CaCdI₄ in C2/m, No. 12, free-standing 2D crystal, 1 layer by rVV10 → hole mass (harmonic mean over directions) 0.807 m_e
Ta3Mo13 in Amm2, Hf substituting for Ta (site 1 of 2), 1 in 6 by vdW-DF2 (remark: doubtful: it includes the strain energy of another functional's geometry) → substitution energy 0.16 eV
NbVB₂ in Pm, No. 6 by RPA@r2SCAN → energy of mixing from NbB and VB in the Cmcm structure 45.19 meV/atom
K₃Cl₂I in P3̄m1, No. 164 by rVV10 → computed band gap 3.22 eV
Dy₄Ir₇Ge₆ in Im3̄m, No. 229, neutral Ge vacancy defect, 34-atom cell by PBEsol → density of states within about 0.4 eV of the Fermi level 1.559 states/eV per atom, spin polarisation near the Fermi level -70.52 %, net spin moment of the cell 39.95 μB, largest spin moment on one atom 4.789 μB
Ba₃Ta₂O₇ in I4/mmm, No. 139 by PBEsol → elastic constant C33 255.0 GPa, elastic constant C44 49.55 GPa, Poisson's ratio (Hill average) 0.295
PtSeTe in P3̄m1, No. 164, neutral Pt vacancy defect (next to 6 Te), 36-atom cell, from the pure elements by rVV10 → defect formation energy 2.10 eV
Ca₂MgPd₄Sb₃ in P4̄m2, No. 115, Ca-site Cd, 1 in 8 by r2SCAN → density of states within about 0.4 eV of the Fermi level 0.461 states/eV per atom
Sc2TiZnN in P4/mmm by HISS → density of states within about 0.4 eV of the Fermi level 0.331 states/eV per atom
NaRaIrH₆ in F4̄3m, No. 216, (1 1 0)-oriented surface, 8.4 Å film by HLE17 (remark: doubtful: the cells may differ in a second way, such as a distortion that only some of them made, so their differences needn't come from the stated change) → ionization energy 5.80 eV
AgInSeTe in Cc, No. 9 by TASK → computed smallest direct gap 0.988 eV
LuScS₂Br₂ in Pmm2, No. 25 by optB88-vdW → computed smallest direct gap 2.117 eV
HfZrZn₂Ga₄ in I4/mmm, No. 139 by PBEsol → longitudinal speed of sound in a polycrystal 4.965 km/s, transverse speed of sound in a polycrystal 2.906 km/s, elastic Debye temperature 379.8 K
InGa₃Se₄ in Pmm2, No. 25, neutral Se vacancy defect (site 1 of 4), 32-atom cell, from the pure elements by PET-OMAD-S (machine-learned potential) (remark: doubtful: it includes the strain energy of another functional's geometry) → defect formation energy 3.04 eV
D019 Ti₃In in P6₃/mmc, No. 194 by rSCAN → density of states within about 0.4 eV of the Fermi level 1.145 states/eV per atom
Sc₄Ir₂In in R3̄m, No. 166, neutral Sc vacancy defect (10-fold site), 49-atom cell by r2SCAN → density of states within about 0.4 eV of the Fermi level 0.602 states/eV per atom
Ba4Cu3 in C2/m by HSE06 → elastic Debye temperature 134.0 K
Ba₂BiTaO₆ in C2/m, No. 12, Ba-site Rb, 1 in 8 by PET-OMat-S+D3(BJ) (machine-learned potential) → substitution energy 2.80 eV
Hf₈C₂N₃ in C2/m, No. 12 by HSE06 → density of states within about 0.4 eV of the Fermi level 0.317 states/eV per atom
Sr₃SeTe₂ in Immm, No. 71, (0 0 1)-oriented surface, 6.9 Å film by r2SCAN → surface energy 0.65 J/m2
FePt2 in P63/mmc by HSE06 (remark: doubtful: it includes the strain energy of another functional's geometry) → energy of formation -0.44 eV/atom
In₄As₃Sb in Pmm2, No. 25, neutral Li interstitial, 32-atom cell by r2SCAN → largest shift of a host atom 0.083 Å
LiZrCuAu3 in R3m by MS0 → volume 16.8 Å³/atom
MgCdZn₃Te₅, (010)-cut slab, about 9 Å thick (on the ordered crystal's own axes), with O for the outermost Te by HSE06 → computed band gap 2.01 eV